RhAl (rhodium aluminide) in Pm$\bar{3}$m, cubic, Co diffusion by exchange with a vacancy, substitutional on the Rh site, paired with V_Rh
functional: optB86b-vdW on r2SCAN geometries
remark: not checked against measurements; an upper bound; activation energies built on it missed their lab check
E$_{m}$ (3D): 3.38 eV
highest saddle-point energy for solute jumps, relative to the most stable solute–vacancy pair: 3.36 eV

Ta$_{3}$N$_{5}$ (amorphous), one H2 molecule, at rest in the lowest-energy site of one cell, centered 2.31 Å from the nearest atom of the pristine glass, shortest contact H–N 2.12 Å
functional: r2SCAN+rVV10
remark: a learned potential made the glass; for the intact gas, which may also react with the glass
maximum guest harmonic frequency in the frozen-host approximation: 4090 cm^-1
2nd highest harmonic normal-mode frequency of the gas species with the glass network fixed: 730 cm^-1
3rd highest harmonic normal-mode frequency of the gas species with the glass network fixed: 670 cm^-1
4th highest harmonic frequency of the guest (host atoms fixed): 520 cm^-1
5th highest harmonic frequency of the guest (host atoms fixed): 480 cm^-1
6th highest harmonic frequency of the guest (host atoms fixed): 410 cm^-1

adsorbed Al monomer on W(110) stretched biaxially by 3%
functional: transition-state theory on PBEsol with r2SCAN+rVV10's prefactor
remark: not checked against measurements
single-path hopping rate in the most favorable direction at 25 °C: 840 s⁻¹
single-path hopping rate in the most favorable direction at 100 °C: 76000 s⁻¹
single-path hopping rate in the most favorable direction at 250 °C: 1.3e+07 s⁻¹
single-path hopping rate in the most favorable direction at 400 °C: 2.3e+08 s⁻¹

MoP in P-6m2, Bi on Mo's site, rich limits set by the pure elements or spontaneous vacancies, ignoring other compounds
functional: optB86b-vdW on r2SCAN geometries
remark: not checked against measurements
defect formation energy of dissolved Bi, Mo-rich chemical potentials, bulk Bi reference: 5.79 eV
defect formation energy of dissolved Bi, P-rich chemical potentials, bulk Bi reference: 4.42 eV

gas-phase dissociative electron attachment e⁻ + NbCl5(PMe3) → NbCl4(PMe3) + Cl⁻
functional: PBE0-D3(BJ)//ωB97X-D3(BJ)
remark: not checked against measurements
reaction threshold energy from thermochemistry at 0 K: -0.57 eV

the aqueous cleavage of the Si-Si bond of SiH3-SiH3 (a cluster model of silicon) by water, 6 further explicit waters, in pure water, associative path
functional: ωB97M-V/SMD//B3LYP-D4
remark: this method missed its lab check
electronic energy ΔE of the product complex referenced to the free reactants: -85.5 kJ mol⁻¹

the gas-phase abstraction Ru(acac)3 + CH3 → Ru(CH3C(O)CHC(CH2)O)(acac)2 + CH4, acac: acetylacetonate
functional: PBE0-D3(BJ)//ωB97X-D3(BJ)
remark: the same calculation in ωB97M-V missed its lab check on transition metals' reaction enthalpies
298 K reaction enthalpy: -54.6 kJ mol⁻¹

wurtzite gallium mononitride in P6$_{3}$mc, hexagonal, complex of Zn replacing Ga and a vacant Ga site, spin-polarized, total moment 0 μB at charge state 0 and 1 μB at charge state -1, not the lowest-energy structure but a metastable one at charge state -1
functional: r2SCAN + one-dimensional multiphonon theory with HSE06 coupling
remark: the same atoms are lower as another defect; a lower electronic state was found; other routes probably dominate; such values missed their lab check badly, and real capture can be far faster
σ$_{p}$(T = 300 K) for direct multiphonon capture of a hole at a defect of charge -1: 3.7e-17 cm²